First-principles data

We ran DFT (r2SCAN) on KSrBiI6 (P312) (remark: without LO-TO splitting) and found that its ω_max(Γ) is 133 cm⁻¹.

When MoLaN3 (#40) is calculated with DFT (r2SCAN) (remark: without LO-TO splitting), the ω_max(Γ) is 927 cm⁻¹.

When YAcRb2S4 (#10) (on the lattice of Rb2AcYSe4) is calculated with DFT (r2SCAN) (remark: without LO-TO splitting), the ω_max(Γ) is 243 cm⁻¹.

We ran r2SCAN+D3(BJ) on TiF (#166) (at 6 GPa) (remark: without LO-TO splitting) and found that its ω_max(Γ) is 571 cm⁻¹.

When SnCl2 (#12) (-1.2% biaxial strain in the (100) plane) is calculated with DFT (LDA) (remark: without LO-TO splitting), the ω_max(Γ) is 238 cm⁻¹.

We ran hybrid DFT (HSE06) on AgNi2Ga (P4/mmm) (on the lattice of PdNi2Ga) (remark: doubtful: it relaxed to a cell whose proportions differ from the given one's by over 8%; without LO-TO splitting) and found that its ω_max(Γ) is 249 cm⁻¹.

When Ga2CuLiSe4 (#82) is calculated with vdW-DF (remark: without LO-TO splitting), the ω_max(Γ) is 360 cm⁻¹.

When ordered Ba0.5Sr1.5Zn (#99) (+1% uniaxial strain along [001]) is calculated with SevenNet-0 (machine-learned potential) (remark: without LO-TO splitting), the ω_max(Γ) is 98 cm⁻¹.

We ran DFT (r2SCAN) on CuHfSi2 (#129) (+2.4% biaxial strain in the (001) plane, other dimensions held) (remark: without LO-TO splitting) and found that its ω_max(Γ) is 333 cm⁻¹.

We ran DFT (r2SCAN) on Sc4As3S (#65) (-2% biaxial strain in the (001) plane) (remark: without LO-TO splitting) and found that its ω_max(Γ) is 301 cm⁻¹.

We ran DFT (LDA) on ordered Ga0.75Al0.25Sb (#38) (+1.2% uniaxial strain along [001]) (remark: without LO-TO splitting) and found that its ω_max(Γ) is 328 cm⁻¹.

We ran r2SCAN+D4 on ZnO2 (Pa-3) (-0.5% biaxial strain in the (110) plane) (remark: without LO-TO splitting) and found that its ω_max(Γ) is 889 cm⁻¹.